DFT results

LaRuSi3 (lanthanum ruthenium silicide) (#107), r2SCAN structure / DFT (PBEsol) / average carrier speed at the Fermi level: 5.95 ×10⁵ m/s
amorphous SiO2 film surface with an areal OH density of 4.1/nm², bis(tert-butylimido)bis(dimethylamido)molybdenum adsorbed on a full inhibitor layer of (dimethylamino)trimethylsilane (bound by SiMe3(NMe2) + H* → SiC3H9* + C2H7N; 2.8 per nm²), 1.45 nm² cell / transition-state theory on ωB97M-V//r²SCAN+rVV10 (remark: not checked against measurements; one patch of a glass that a learned potential made; the slab has a lower form; with estimated vibrations) / decadic logarithm of the molecular desorption rate constant in s⁻¹ at 150 °C: 11.2 / decadic logarithm of the molecular desorption rate constant in s⁻¹ at 250 °C: 12.8
Al single atom on free-standing graphene with a V_C defect whose 3 nearest-neighbour atoms are substituted by N / rev-vdW-DF2 on r²SCAN+rVV10 geometries (remark: not checked against measurements; leaving the opening costs more) / barrier to cross the sheet from its landing position: 1.93 eV
bare Ru(0001), reaction Ru(EtCp)2 → C14H17Ru* + H* (by C-H scission; Ru(EtCp)2 = bis(ethylcyclopentadienyl)ruthenium) at a full inhibitor layer of methoxytrimethylsilane (bound by SiMe3(OMe) → SiC4H11O* + ½ H2; 2.5 per nm²), less one molecule per cell,, 1.57 nm² cell / r²SCAN+rVV10 (remark: not checked against measurements) / reaction energy from the separated reactants to the adsorbed products: -1.02 eV
pristine Mo(110), bis(acetylacetonato)dioxomolybdenum adsorbed on a full inhibitor layer of acetic acid (bound by AcOH → C2H3O* + O* + ½ H2; 3.9 per nm²), less one molecule per cell,, 1.54 nm² cell, gas at 10 Pa / transition-state theory on rev-vdW-DF2//r²SCAN+rVV10 (remark: not checked against measurements; with estimated vibrations) / log10 of the equilibrium fractional coverage by the intact molecule at 250 °C, ignoring reactions: 0.0
isolated system of one neutral strontium atom and one neutral bismuth atom, lowest electronic state found, classical scattering by the repulsive part of the potential, by centre-of-mass energy / scalar-relativistic CCSD(T) (remark: not checked against measurements; less sure, as one determinant describes the pair poorly) / σMT(E = 100 eV): 6.00 Å² / σMT(E = 300 eV): 3.72 Å² / σMT(E = 1000 eV): 2.08 Å² / σMT(E = 3000 eV): 1.13 Å²
Lu4Rh7Ge6 (Im-3m), r2SCAN structure / r²SCAN + SOC + Boltzmann transport with a constant mean free path (remark: not checked against measurements) / three-axis average of the transverse orbital MR at a field-mean free path product of 100 T nm: 2.1 % / three-axis average of the transverse orbital MR at a field-mean free path product of 1000 T nm: 56 % / ordinary (orbital) longitudinal magnetoresistance averaged over three axes at a field–mean-free-path product of 100 T nm: 0.98 % / ordinary (orbital) longitudinal magnetoresistance averaged over three axes at a field–mean-free-path product of 1000 T nm: 18 %
gas-phase reaction e + TaH2Cl → TaHCl + H⁺ + 2e / r²SCAN-D4//ωB97X-D3(BJ) (remark: not checked against measurements; a ground state's spin is unsure) / thermochemical threshold at 0 K: 16.80 eV
layered hexagonal (held flat) AlN with La on 8.33% of the cation sites, with the dopants confined to every second basal plane, stress-free, Al44La4N48 cell / r2SCAN meta-GGA (remark: not checked against measurements) / relative energy with respect to the wurtzite phase: 333.2 meV per formula unit
bare a-InGaZnO4, surface O atom (bonded to Ga and In, and to Si of the adsorbate; 0.1 Å below the adsorbate-free surface's top heavy atom) beside intact adsorbed trisilylamine, coverage 0.86 per nm² / r²SCAN ΔSCF on r²SCAN+rVV10 geometries (remark: its lab check passed, but had no case like this; one small patch, and a learned potential made the glass; at best metastable, as a reacted form is lower) / O 1s BE (vs. E_vac of the adsorbate-free surface, one-point calibration to experiment): 536.91 eV / oxygen 1s core-electron binding energy shift (ΔCEBE) from the same level in the substrate: 0.87 eV / O 1s core-level shift excluding final-state screening, relative to the same line of the substrate: 0.49 eV / O 1s XPS shift due to final-state effects, measured from the substrate's own peak: 0.38 eV
aqueous conversion of [Ru(C4H4O6)(H2O)4]⁺ (octahedral, doublet, ligand bound by 1 alcohol O and 1 carboxyl O, protonated at alcohol O and carboxyl O) to [Ru(C4H5O6)(OH)(H2O)4]⁺ (octahedral, doublet, ligand bound by 1 carboxyl O, protonated at alcohol O ×2 and carboxyl O), balanced by liquid water; ligand, in any protonation state: L-tartrate / r²SCAN-D4/SMD//B3LYP-D4 with no outer waters (remark: not checked against measurements) / standard free energy change ΔG° at 25 °C: 16.8 kJ mol⁻¹
cyclo[C(CH2CH3)(SiH3)CHCHCHCH]* → cyclo[C(CH2CH3)(SiH2)CHCHCHCH]* + H* on Ni-terminated δ-Ni2Si(100) (axes b < a < c) / rev-vdW-DF2 (remark: not checked against measurements) / energy change of the surface reaction, each species adsorbed on its own: -0.19 eV
elementary step CH3CH* → CH3* + CH* on NiSi(111) with mixed Ni/Si termination / rev-vdW-DF2 (remark: this method missed its lab check) / forward barrier Ea,fwd, referenced to the adsorbed reactant: 1.95 eV
the gas-phase dissociation TiCl4(OH2) → TiCl3(OH2) + Cl / B2GP-PLYP-D3(BJ)//ωB97X-D3(BJ) (remark: not checked against measurements) / bond dissociation energy D_0: 3.41 eV
loss of Cl⁻ from PtCl(CO)2 on gas-phase electron attachment to leave neutral Pt(CO)2 / PBE0-D3(BJ)//ωB97X-D3(BJ) (remark: not checked against measurements) / thermochemical threshold at 0 K: -1.36 eV
e + Zr(CF3)Cl3 → CF3 + ZrCl3+ + 2e (dissociative ionization, gas phase) / ωB97M-V//ωB97X-D3(BJ) (remark: not checked against measurements) / thermochemical threshold at 0 K: 10.71 eV
gas-phase reaction RuF3 + SiH4 → RuHF2 + SiH3F / transition-state theory on PBE0-D3(BJ) (remark: not checked against measurements; the reactants first form a complex; oxidative addition wasn't searched; at the collision or kT/h limit) / log10(k_obs/s⁻¹) under pseudo-first-order conditions, 100 Pa co-reactant, 200 °C: 6.9
gas-phase ion-pair formation e⁻ + Se(OH)(OEt) → Se(OH)⁻ + OEt⁺ (rearranged) + e⁻ / B2GP-PLYP-D3(BJ)//ωB97X-D3(BJ) (remark: not checked against measurements) / thermochemical threshold at 0 K: 7.01 eV
AlH3(NMe3) adsorbed on bare RuAl(110), coverage 1.00 per nm², intact / vdW-DF2 (remark: partly dissociated, with a bond stretched by over 18%) / shortest Al-Ru bond length between adsorbate and surface: 2.60 Å
ZrSi2 (zirconium silicide) (#63), (110) face, outer planes as cut: Si/Si/Si/Zr at depths of 0.0/0.4/1.1/1.6 Å, axes: 3.7 × 14.8 × 3.7 Å / rev-vdW-DF2 (remark: not checked against measurements) / surface energy (at mid-range chemical potentials): 1.8 J/m2 / surface energy (Si-poor limit): 1.8 J/m2 / surface energy (Si-rich limit): 1.8 J/m2
β-Si3N4(0001) with 6.0 NH2 and 6.0 NH per nm², reaction N-ZrCl3* + NH3 → N-ZrCl2(NH2)* + HCl (co-reactant's ligand exchange; following N-H* + ZrCl4 → N-ZrCl3* + HCl; the grafted Zr is bonded to one N and three NH2 of the surface), 1.50 nm² cell / HSE06-D3(BJ)//r²SCAN+rVV10 (remark: not checked against measurements) / ΔE_ads before reaction (negative if bound): -0.50 eV / energy change on going from the separated reactants to the separated products: 1.38 eV / ΔE_rxn from the separated reactants to the separated products, at the most favourable site found: 1.27 eV / reaction energy excluding product desorption (separated reactants to adsorbed products): 0.89 eV / desorption energy of the gas-phase product: 0.49 eV
the gas-phase dissociative electron attachment e⁻ + HfCp(OMe)2 → Hf(OMe)2⁻ + Cp / ωB97M-V//ωB97X-D3(BJ) (remark: not checked against measurements) / thermochemical threshold at 0 K: 3.98 eV
anatase TiO2, H_i center, in its lowest form at each charge / DD-r²SCAN (remark: not checked against measurements) / lowest principal elastic dipole moment at charge +1 and EF = Ev (positive sign: defect expands the lattice): 2.3 eV / intermediate principal value of the force dipole tensor (elastic dipole, positive for dilation of the crystal) in the +1 charge state, EF at the valence band top: 3.6 eV / largest elastic dipole eigenvalue at charge +1, Fermi energy at the valence-band maximum (positive if the lattice expands): 4.9 eV
a 5-atom In cluster on bare MgO(100), unreacted with the surface / DFT (PBEsol) (remark: the same calculation in r2SCAN+rVV10 missed its lab check) / energy of the heaped or upright form less the flat-lying form: 0.01 eV
initially adsorbate-free W(110) slab with Cl added at an areal density of 10.6 nm⁻², recoil ejection of Cl from the surface, kick along the outward normal to the Cl atom, which has 1 Cl-W bond to the surface and is outermost, 0.85 nm² cell at 0 K / r²SCAN molecular dynamics (remark: not checked against measurements) / outward E_kin of Cl after escape (estimate for 5.353 eV recoil): 1.71 eV
reaction Mo((CH3)3CNH)((CH3)3CN)(NH2)* + H* → Mo((CH3)3CN)(NH2)* + (CH3)3CNH2* on Mo/N-terminated β-Mo2N(001) / RPBE//rev-vdW-DF2 (remark: the program warned about an electronic state; the saddle is only one stage's, and another may be higher; DFT didn't follow the whole path) / transition-state energy relative to the separately adsorbed reactants: 1.83 eV
amorphous Al2O3 film surface with an areal OH density of 7.2/nm², reaction O-H* + Si(nPr)Cl3 → O-Si(nPr)Cl2* + HCl (Si(nPr)Cl3 = trichloro(propyl)silane), 1.11 nm² cell / r²SCAN+rVV10 (remark: one patch of a glass that a learned potential made; other bonds change too; the slab has a lower form) / dTS(H–Cl) of the bond formed in the reaction: 1.78 Å / dTS(Si–O) of the bond formed in the reaction: 1.69 Å / O–H separation at the saddle point for the bond that breaks: 1.05 Å / Si–Cl separation at the saddle point for the bond that breaks: 2.65 Å / TS imaginary frequency (lower bound): 138 cm^-1 / ZPE correction to the transition-state energy, relative to the separated reactants: 0.03 eV
amorphous ternary oxide containing indium and zinc in a mole ratio of 1 to 1, Zn atom (bonded to 4 O; 3.73 Å from the defect) at an O vacancy holding two H (charge +2; as one H on metal and a hydroxyl; the missing O was bonded to 3 In and 1 Zn; nearest metals Zn at 1.9 Å, In at 2.2 Å, In at 2.2 Å, In at 2.7 Å and Zn at 3.3 Å) / r2SCAN meta-GGA (remark: not checked against measurements; a learned potential made the glass; the structure isn't a minimum in HSE06; without the cell's charged background, about 0.2 eV higher per unit of positive charge; with the core hole its sign may differ) / initial-state Zn 1s binding energy relative to the average for zinc in the defect-free film: -0.19 eV / initial-state Zn 1s core-level binding energy shift relative to the same atom in the defect-free structure: 0.08 eV
gaseous WCp(CO), name: carbonyl(cyclopentadienyl)tungsten / B2GP-PLYP-D3(BJ)//ωB97X-D3(BJ) (remark: not checked against measurements; a ground state's spin is unsure; spin-contaminated; not a one-electron transition, so may not be a spectrum's first strong band; the ion may have a lower form) / VDE (anion): 1.20 eV
dimerized (100) face of Si0.5Ge0.5 (2×1 reconstruction, every dimer atom singly Cl-terminated), reaction Cl* + SiH3Me → H* + SiH2MeCl (SiH3Me = methylsilane), 1.22 nm² cell, gas at 10 Pa / transition-state theory on optB88-vdW//r²SCAN+rVV10 (remark: r2SCAN+rVV10 missed its lab check on sticking probabilities; one random arrangement of the alloy) / log10(net TOF / s⁻¹) at 150 °C, without competing reactions: -10.3 / log10(net TOF / s⁻¹) at 250 °C, without competing reactions: -8.2 / log10(net TOF / s⁻¹) at 350 °C, without competing reactions: -6.7 / log10(net TOF / s⁻¹) at 450 °C, without competing reactions: -5.6
MgRh6As4 (magnesium rhodium arsenide) (#187), r2SCAN structure / LAK + Boltzmann transport with a constant relaxation time (remark: the same calculation in r2SCAN missed its lab check on Hall coefficients for a constant mean free path) / initial slope dρ_H/dB of the ordinary Hall resistivity for B ∥ a at 295 K (negative if electron-like): 0.541 ×10⁻¹⁰ m³/C / low-field ordinary Hall coefficient RH at 295 K for B ∥ c: 3.28 ×10⁻¹⁰ m³/C / directional mean of the ordinary Hall coefficient for ωcτ ≪ 1 at 295 K (RH < 0 for electrons): 1.46 ×10⁻¹⁰ m³/C
the gas-phase dissociative electron attachment e⁻ + In(O)Me → InMe + O⁻ / r²SCAN-D4//ωB97X-D3(BJ) (remark: not checked against measurements) / thermochemical threshold at 0 K: 2.12 eV